Computed values

AgCu2AsS4 in Pmn21 by MS1 -> theoretical smallest direct gap 0.489 eV
Cd5SSe3Te in I4mm by r2SCAN -> average volume per atom 23.8 Å³ per atom
Fe3Pd3Co2 in Pmmm by SevenNet-0 (machine-learned potential) (remark: doubtful: it relaxed to a cell whose proportions differ from the given one's by over 8%; without LO-TO splitting) -> highest-frequency Γ mode without LO–TO splitting 255 cm⁻¹
Hf6CN5 in C2/m, -2.4% uniaxial strain along [010] by r2SCAN -> average DOS within approximately ±0.4 eV of the Fermi level 0.249 states/eV per atom